Calculated properties

| compound | space group | theory | remark | formation energy from the elements [eV/atom] |
|---|---|---|---|---|
| GeSi₂N₄ | P2₁/m | LDA | doubtful | -1.04 |
| Ag₂GaSn | P6̄m2 | r2SCAN | doubtful: it includes the strain energy of another functional's geometry | 0.15 |
| ordered Ge₀.₅Si₀.₅O₂ | C222₁ | LDA | - | -2.47 |
| ordered Cd₀.₄Hg₀.₆Se₀.₂Te₀.₈ | Imm2 | PBE | - | -0.29 |